Simulation summary

r²SCAN+U+rVV10 predicts that cubic Tl2Ti2O7 (Fd-3m) has a B0 of 187 GPa.